Simulation summary

Ta2Si3Te [Cmcm, no. 63]
functional: r2SCAN+rVV10, for the best-conducting or the mean polarisation
remark: above a zero of ε1 at 0.86 eV that is too damped to count
energy ħω_pl of the lowest plasma resonance (highest-conductivity or mean polarisation): 19.90 eV

intermetallic Y2Cu2In [P4/mbm, no. 127]
functional: r2SCAN, for the best-conducting or the mean polarisation
energy ħω_pl of the lowest plasma resonance (highest-conductivity or mean polarisation): 13.09 eV